r²SCAN+rVV10 run on C24H22FeN4O2 in P-1 finished: minimum nitrogen–hydrogen bond distance d_min = 1.03 Å, minimum hydrogen–carbon bond distance d_min = 1.08 Å, minimum carbon–oxygen bond distance d_min = 1.24 Å, minimum nitrogen–carbon bond distance d_min = 1.34 Å, closest C–C contact distance = 1.39 Å, minimum iron–carbon bond distance d_min = 2.02 Å